At the PBEsol level, CsCl-type HfRu shows an electron-phonon coupling constant λ of 0.115 and an electrons' mean free path at 300 K of 47.56 nm.

At the PBEsol level, B2 MgAg [Pm-3m, No. 221] ((110) plane strained biaxially by +1.6%) shows an electron-phonon coupling constant λ of 0.250 and an electrons' mean free path at 300 K of 23.67 nm.

According to r2SCAN, cubic zirconium monocarbide has an electron-phonon coupling constant λ of 0.192 and an electrons' mean free path at 300 K of 21.10 nm.

According to PBEsol, NbWMoNi [F-43m, No. 216] (remark: doubtful) has an electron-phonon coupling constant λ of 1.318 and an electrons' mean free path at 300 K of 1.179 nm.

At the PBEsol level, AuCu3-type YSn3 shows an electron-phonon coupling constant λ of 0.978 and an electrons' mean free path at 300 K of 4.709 nm.

At the r2SCAN level, C15 TaV2 (P = 2 GPa) (remark: doubtful) shows an electron-phonon coupling constant λ of 1.142 and an electrons' mean free path at 300 K of 1.443 nm.

According to r2SCAN, B2 RhAl [Pm-3m] has an electron-phonon coupling constant λ of 0.116 and an electrons' mean free path at 300 K of 59.78 nm.

At the r2SCAN level, B2 RuGa [Pm-3m] (at 1.5 GPa) shows an electron-phonon coupling constant λ of 0.468 and an electrons' mean free path at 300 K of 6.159 nm.

At the PBEsol level, hexagonal close-packed yttrium ((11-20) plane strained biaxially by -1.5%) shows an electron-phonon coupling constant λ of 0.696 and an electrons' mean free path at 300 K of 2.195 nm. When unstrained Y (α, P63/mmc) is measured, the electron–phonon coupling constant is 0.3.

At the r2SCAN level, fcc metallic lithium shows an electron-phonon coupling constant λ of 0.370 and an electrons' mean free path at 300 K of 11.88 nm. Experiment gives Li (phase not stated) an electron–phonon coupling constant of 0.25 (point-contact (transport-like) lambda, free-electron model, point-contact spectroscopy).

According to PBEsol, B2 YZn [Pm-3m, No. 221] has an electron-phonon coupling constant λ of 0.778 and an electrons' mean free path at 300 K of 1.969 nm.

According to r2SCAN, β1-trinickel silicide (P = 3 GPa) (remark: doubtful) has an electron-phonon coupling constant λ of 0.122 and an electrons' mean free path at 300 K of 9.506 nm.

At the r2SCAN level, B2 ruthenium monoaluminide [Pm-3m, No. 221] shows an electron-phonon coupling constant λ of 0.389 and an electrons' mean free path at 300 K of 8.743 nm.

According to r2SCAN, Pt (platinum) has an electron-phonon coupling constant λ of 0.689 and an electrons' mean free path at 300 K of 5.098 nm. Experimentally, it has an electron–phonon coupling constant of 0.6 (empirical, from tunnelling, Tc and specific heat).

According to PBEsol, AgAl3 [Cmmm, No. 65] has an electron-phonon coupling constant λ of 0.457 and an electrons' mean free path at 300 K of 13.05 nm.

According to r2SCAN, α-calcium metal (remark: doubtful) has an electron-phonon coupling constant λ of 0.125 and an electrons' mean free path at 300 K of 24.01 nm.

According to PBEsol, NaTl-type LiZn [Fd-3m, No. 227] (shear strain of +5.4% between the [001] and [110] directions) has an electron-phonon coupling constant λ of 0.438 and an electrons' mean free path at 300 K of 11.50 nm.

At the PBEsol level, beta-cobalt monoaluminide shows an electron-phonon coupling constant λ of 0.063 and an electrons' mean free path at 300 K of 63.96 nm.

According to PBEsol, Ag3Sn [Pm-3m, No. 221] has an electron-phonon coupling constant λ of 0.374 and an electrons' mean free path at 300 K of 13.35 nm.

According to PBEsol, LiGa [Fd-3m] (remark: doubtful) has an electron-phonon coupling constant λ of 0.296 and an electrons' mean free path at 300 K of 24.27 nm.

According to PBEsol, antiperovskite La3AlN [Pm-3m] (on the lattice of La3InN) has an electron-phonon coupling constant λ of 0.395 and an electrons' mean free path at 300 K of 5.637 nm.

At the PBEsol level, B2 ZrRu shows an electron-phonon coupling constant λ of 0.171 and an electrons' mean free path at 300 K of 31.54 nm.

According to PBEsol, MgPd3 [Pm-3m, No. 221] (using the LaPd3 cell parameters) has an electron-phonon coupling constant λ of 0.380 and an electrons' mean free path at 300 K of 8.527 nm.

At the PBEsol level, WTaSi [Ima2] shows an electron-phonon coupling constant λ of 0.761 and an electrons' mean free path at 300 K of 2.690 nm.

At the PBEsol level, Nb2AlC MAX phase [P6_3/mmc, No. 194] ((10-10) plane strained biaxially by -1.5%) shows an electron-phonon coupling constant λ of 0.333 and an electrons' mean free path at 300 K of 9.676 nm.

According to PBEsol, L12 ScAl3 [Pm-3m] (on the lattice of ScGa3) (remark: doubtful) has an electron-phonon coupling constant λ of 0.185.

According to r2SCAN, Cu (copper) has an electron-phonon coupling constant λ of 0.125 and an electrons' mean free path at 300 K of 39.94 nm. Experimentally, it has an electron–phonon coupling constant of 0.08 (femtosecond pump-probe reflectivity).

At the PBEsol level, body-centered cubic potassium metal ((110) plane strained biaxially by -2.4%) shows an electron-phonon coupling constant λ of 0.115 and an electrons' mean free path at 300 K of 41.99 nm. Experiment gives unstrained K (Im-3m) an electron–phonon coupling constant of 0.13 (empirical, from tunnelling, Tc and specific heat).

At the PBEsol level, rock-salt ScSe [Fm-3m] (remark: doubtful) shows an electron-phonon coupling constant λ of 1.106 and an electrons' mean free path at 300 K of 2.033 nm.

According to r2SCAN, rock-salt lanthanum monotelluride [Fm-3m, No. 225] (P = 4.5 GPa) (remark: doubtful) has an electron-phonon coupling constant λ of 0.461.

According to PBEsol, AuIn2 [Fm-3m] has an electron-phonon coupling constant λ of 0.386 and an electrons' mean free path at 300 K of 15.52 nm.

According to PBEsol, CsAu2 [P6/mmm, No. 191] (remark: doubtful) has an electron-phonon coupling constant λ of 0.218.